First-principles data

*Ta(CH$_{3}$O)$_{2}$N + *H → *Ta(CH$_{3}$O)N + *CH$_{3}$OH step over N-terminated ε-phase TaN(10$\bar{1}$1) by rev-vdW-DF2 (remark: the saddle is only one stage's, and another may be higher; DFT didn't follow the whole path) → d(Ta–O) at the transition state for the bond being cleaved 2.25 Å, O-H separation at the saddle point for the nascent bond 1.19 Å, absolute value of the transition-state imaginary frequency, frozen slab 1026 cm⁻¹, transition-state net Bader charge of the adsorbate -0.24 e, ZPE correction to E$_{a}$,fwd -0.09 eV